Formula  System  Functional  Remark  Result
bare TiN(100)  reaction Ru(tmm)(CO)3 → Ru(tmm)(CO)2* + CO* (Ru(tmm)(CO)3 = tricarbonyl(trimethylenemethane)ruthenium) at a full inhibitor layer of iodoethane (bound by EtI → C2H5* + I*; 1.7 per nm²), less one molecule per cell,, 1.78 nm² cell  r2SCAN+rVV10  an unconfirmed saddle; its electronic state is in doubt  reacting Ru-C distance at the transition state 2.50 Å; reacting C-Ti distance at the transition state 2.29 Å
bare (111) face of copper  reaction Ru(tmm)(CO)3 → Ru(tmm)(CO)2* + CO* (Ru(tmm)(CO)3 = tricarbonyl(trimethylenemethane)ruthenium) at a full inhibitor layer of butanoic acid (bound by nPrCOOH → C4H7O2* + ½ H2; 6.1 per nm²), less one molecule per cell,, 1.48 nm² cell  r2SCAN+rVV10  an unconfirmed saddle; the inhibitors move aside, over an unknown barrier  reacting Ru-C distance at the transition state 3.49 Å; reacting Ru-Cu distance at the transition state 2.59 Å; reacting C-Cu distance at the transition state 2.36 Å